At the vdW-DF-cx level, LuIn2BiTe4 (space group P2/m, #10) shows a bulk modulus of 37 GPa. At the PET-MAD-S 1.6 (machine-learned potential) level, RbCuGeF6 (space group P312, #149) shows a bulk modulus of 32 GPa. At the MACE-MPA-0+D3(BJ) (machine-learned potential) level, Li2MgCdP2 (space group P-4m2, #115) shows a bulk modulus of 66 GPa. At the GGA-PBEsol level, CsCl-type nickel monoaluminide shows a bulk modulus of 173 GPa. Experimentally, NiAl (Pm-3m) has a bulk modulus of 166 GPa. At the MACE-MPA-0 (machine-learned potential) level, Nb3Mo13 (space group Amm2, #38) shows a bulk modulus of 296 GPa. At the PET-OMAD-S (machine-learned potential) level, Nb2Al (space group I4/mmm, #139) shows a bulk modulus of 136 GPa. According to PET-MAD-S 1.6 (machine-learned potential), Ag2ZnSiSTe3 (space group Cm) has a bulk modulus of 48 GPa. At the r²SCAN level, MgHgPb2P4 (space group I-4, #82) (with the lattice vectors of MgHgSn2P4) shows a bulk modulus of 73 GPa. At the PET-OMAD-S (machine-learned potential) level, Mg4SiGe3N8 (space group P-4, #81) shows a bulk modulus of 157 GPa. According to MACE-MPA-0 (machine-learned potential), Ba3SnO5 (space group P-43m, #215) (with the lattice vectors of Ba3GeO5) has a bulk modulus of 88 GPa. According to DFT-LDA, Mg2NiAg (space group Fm-3m) has a bulk modulus of 97 GPa. At the r²SCAN level, ZrOsCoGa (space group F-43m, #216) (with the lattice vectors of ZrFeCoGa) shows a bulk modulus of 308 GPa. According to MACE-MPA-0 (machine-learned potential), BaNi3 (space group R-3m, #166) has a bulk modulus of 68 GPa. According to PET-OMat-S (machine-learned potential), FeCo3Ni3 (space group I4mm, #107) has a bulk modulus of 171 GPa. According to HSE, WTa5Ti2 (space group P-4m2, #115) has a bulk modulus of 201 GPa. At the PET-MAD-S 1.6 (machine-learned potential) level, Cd2HgZnTe4 (space group Cm) shows a bulk modulus of 40 GPa. According to DFT-LDA, NaCuHgSiS4 (space group I-4) has a bulk modulus of 72 GPa. According to PET-OMat-S (machine-learned potential), YSc3Sb3Te (space group Imma, #74) has a bulk modulus of 61 GPa. According to GGA-PBEsol, WCuAl (space group Imma, #74) has a bulk modulus of 218 GPa. At the GGA-PBEsol level, Mn5P3 (space group I4/mcm, #140) shows a bulk modulus of 147 GPa. At the PET-OMat-S (machine-learned potential) level, AgHg2AlS4 (space group I-42m, #121) shows a bulk modulus of 55 GPa. At the PET-OMat-S (machine-learned potential) level, HfZr2Ru4Ge4 (space group Immm) shows a bulk modulus of 174 GPa. According to HSE, Ba2Mo2CO5 (space group P4/mmm, #123) has a bulk modulus of 188 GPa. According to r²SCAN, Sr2Ca3Pt2 (space group C2/m, #12) has a bulk modulus of 30 GPa.